DFT results

amorphous phosphosilicate with a 1:8 phosphorus-to-silicon atom ratio (represented by Si32P4O74), reaction P=O + H2 → P(H)-OH of one molecule with one P=O bond, at one 1.45 Å bond picked as typical, with the attacked P bonded to O at 1.45, O at 1.57, O at 1.57 and O at 1.58 Å, and the double bond's O to 1 P, before the molecule comes by r²SCAN+rVV10 (remark: the glass is a bond-switching model) -> net charge on the attacked P by Bader partitioning 3.76 e, net charge of the double-bond O atom (Bader partitioning) -1.47 e